{"compound": "ordered ZrNCl₀.₅Br₀.₅", "space_group": "R3m", "system": "isolated sheet, layer count 3", "method": "HSE06", "remark": "doubtful", "conduction band minimum below the vacuum level [eV]": 5.02}